| Formula | Functional | Calculated minimum vertical gap between the valence and conduction bands [eV] | Calculated band gap with SOC [eV] | Mass density [g/cm^3] | Energy above the convex hull of competing phases [meV atom⁻¹] |
|---|---|---|---|---|---|
| cubic perovskite TlCaF3 | HSE06 | 5.79 | 5.56 | 5.55 | 27 |